FeIr2 (P-3m1), FM configuration by HSE06 => total magnetic moment per atom 1.13 μB/atom
CrRhAs (P-62m), spins up-up-down by r2SCAN => total magnetic moment per atom 0.41 μB/atom
CrRh6Sn (P4/mmm) by MS1 => total magnetic moment per atom 0.14 μB/atom
Fe3Co2Ni7 (C2), -1% biaxial strain in the (001) plane by PBEsol => total magnetic moment per atom 1.27 μB/atom
CrOCl, sheet, +1% uniaxial strain in its plane, at right angles to a shortest lattice vector, other dimensions held by PBEsol+U => total magnetic moment per atom 1.00 μB/atom
RhCoNi2Al4 (Amm2) by r2SCAN => total magnetic moment per atom 0.13 μB/atom
MnGa4 (Im-3m) by r²SCAN+rVV10 (remark: not the ground state) => total magnetic moment per atom 0.17 μB/atom
Cr5Co (Cmmm), at the lattice parameters of V5Co by PBEsol => total magnetic moment per atom 0.44 μB/atom
Sr2CoOsO6 (I4/m) by r2SCAN => total magnetic moment per atom 0.52 μB/atom
ScTi4Ga5 (P4/mmm) by PBEsol => total magnetic moment per atom 0.04 μB/atom
hcp Ni (P63/mmc), +1.5% uniaxial strain along [0001] by PBEsol (remark: doubtful) => total magnetic moment per atom 0.62 μB/atom; vs measured: unstrained Ni (Fm-3m): saturation moment per atom 0.605 μB
Co4CuIn5 (P4/mmm) by PBEsol => total magnetic moment per atom 0.15 μB/atom
Ta2Ir5Mn (Amm2) by vdW-DF-cx => total magnetic moment per atom 0.30 μB/atom
DyAgCu4 (F-43m), -2% biaxial strain in the (111) plane by PBEsol+SOC => total magnetic moment per atom 0.80 μB/atom; vs measured: unstrained DyAgCu4 (AuBe5 type, F-43m): saturation moment per atom 1.47 μB (polycrystal, 4.2 K, extrapolated to infinite field, Faraday magnetization)
TaCo2 (Fd-3m) by AM05 => total magnetic moment per atom 0.19 μB/atom
CrPS3 (C2/m) by r2SCAN => total magnetic moment per atom 0.64 μB/atom